Crystal & Case & Theory & Remark & Decadic logarithm of the uptake rate ratio r(Ru(0001))/r(SiO$_2$) at 150 °C \\
\hline
bare Ru(0001) versus amorphous SiO2 with 4.1 OH per nm² & initial uptake of tricarbonyl(trimethylenemethane)ruthenium after the inhibitor butanal (100 Pa; a layer with a one-molecule gap in each cell wherever it stays), precursor at 10 Pa & transition-state theory on rev-vdW-DF2//r2SCAN+rVV10 (no better than guessing on published processes) & this method missed its lab check on sticking probabilities; first steps on ideal surfaces, not a film's selectivity; one patch of a glass that a learned potential made; the reference surface relaxed to a lower form; the slab has a lower form; this approach missed its lab check on selectivity; uptake on Ru(0001) is rough & 4.4 \\